Computed values

Formula & System & Method & Remark & Average bond length d_avg of O coordinated to 2 metal atoms at the surface with positive polarization charge [Å] & Mean Bader charge of 2-coordinate oxygen at the positively polarised face [e] & Average bond length d_avg of O coordinated to 3 metal atoms at the surface with positive polarization charge [Å] & Mean Bader charge of 3-coordinate oxygen at the positively polarised face [e] & Average cation–OH bond length for 1-fold coordinated OH on the positive polar surface [Å] & Average net Bader charge of 1-fold cation-coordinated OH at the positive polar surface [e] \\
\hline
Pca2_1 Hf0.5Zr0.5O2 (101) slab in vacuum (8 cation layers) & polar axis c, Hf and Zr in alternate planes, at +3% biaxial strain, with 1 × (OH⁻ added on the positive face and H⁺ added on the negative face) per 39 Å² cell & r2SCAN+rVV10 & not checked against measurements & 1.98 & -1.23 & 2.13 & -1.31 & 1.94 & -0.63 \\